Calculated properties

The band of the Ga-O stretch of O bonded to Ga and Si (one mode per cell) at the reacting site before the step O-SiH2(NHtBu)* + H2O → O-SiH2(OH)* + tBuNH2 (earlier: SiH2(NHtBu)2 binds at O-H and loses NHtBu as tBuNH2) on amorphous InGaZnO4 surface with 6.9 OH groups per nm² (1.2 nm² surface cell) was studied in rev-vdW-DF2 (remark: one small patch, and a learned potential made the glass), where its mean bond length ⟨r⟩ of the stretching bonds equals 1.805 Å.
Within DD-PBE0 on HSE06 geometries, the Fe-In pair (Fe_Ga–In_Ga) in GaN (gallium mononitride) (charge +1, spin 2, about Cs symmetry, nucleus: Ga with 4 N at 1.93 to 1.96 Å, 3.24 Å from the atom with the most spin, mean of 2 alike) is found to have a nuclear quadrupole coupling constant (NQCC) of gallium-69 of 11.5 MHz and a net spin within the atom's Voronoi cell of 0.014 electrons.
a regular Al-O bond near the interface of amorphous Al2O3 on monolayer WSe2 (1.8 Å into the amorphous Al2O3 from interface 1, total charge 0, reaction: among the atoms of Al-O + HF, a step that breaks Al-O and O-H and forms Al-F and O-H) was studied in r²SCAN+rVV10 (remark: one path at one site in one model; may include a change elsewhere in the stack; not checked against measurements), where its ΔE_rxn equals 0.57 eV.
The Al-H pair (Al_Si–H_i) in hafnon (hafnium(IV) silicate) (minimum-energy configuration at every charge state) was studied in DD-r²SCAN (remark: the pair may not be bound; not checked against measurements), where its lowest eigenvalue of the elastic dipole tensor in charge state -2, with the Fermi level at the VBM (positive for lattice expansion) equals 6.8 eV, its middle eigenvalue of the elastic dipole tensor, charge state -2, EF at the valence band maximum (positive for lattice expansion) equals 11.0 eV and its largest principal value of the elastic dipole tensor in charge state -2 with the Fermi level at the VBM (positive for lattice expansion) equals 28.1 eV.